DFT results

At the B3LYP-D4/C-PCM level, the transition state in the aqueous cleavage of the Ge-Ge bond of GeH2(GeH3)-GeH3 (a cluster model of germanium) by HF2⁻ (2 further explicit waters, etchant at 1 mol/L, direct path with no adduct; at this point: 2 Ge-F bonds form, Ge-Ge breaks and H transfer) shows a Ge-Ge distance (bond to the leaving group) of 3.855 Å and a magnitude of the imaginary frequency of 35 cm-1. According to PBEsol ΔSCF on r2SCAN+rVV10 geometries, a C atom (bonded to O and Co; C-O 1.14 Å, C-Co 1.78 Å; one of 3 alike) of intact adsorbed dicobalt hexacarbonyl tert-butylacetylene on clean α-Al2O3(0001) surface (coverage 0.73 per nm²) (remark: not checked against measurements; a bond of the surface opens; less sure, as electrons probably drifted into a level that the hole pulls down) has a core-level C 1s binding-energy shift (relative to C bonded to O and Co in gaseous CCTBA, a mean over 6 such atoms) of -0.12 eV.